DFT results

Formula  Space group  Functional  net magnetization [μB per atom]
TlAuSe  Cmcm  PBE  0.0
Cs2HfCl6  Fm-3m, no. 225  r2SCAN+rVV10  0.0
Sc3Ni2Al3Ge  P-6, no. 174  r²SCAN  0.0
LiPb3  Pm-3m, no. 221  r²SCAN  0.0
Mn4As2S  Pmmn  r²SCAN  0.0
LiReMn2H6  R-3  r2SCAN+rVV10  0.0
KMn(SeO4)2  P-1, no. 2  r²SCAN  0.0
HgIBr  C2/m, no. 12  r2SCAN+rVV10  0.0
CaPb3Se4  Pm-3m  r2SCAN+rVV10  0.0
Na2Sn(C2O4)2  C2/c, no. 15  r²SCAN  0.0
KBa2Ta3O10  I4mm, no. 107  r²SCAN  0.0
BiTeCl  Amm2, no. 38  r2SCAN+D4  0.0